Computed values

When Rh2GaAl8 [No. 12] is calculated with r2SCAN meta-GGA, the stiffness coefficient c11 is 218 GPa, the stiffness coefficient c12 is 91.3 GPa, the stiffness coefficient c13 is 75.4 GPa, the stiffness coefficient c22 is 165 GPa, the stiffness coefficient c23 is 81.3 GPa and the stiffness coefficient c33 is 239 GPa.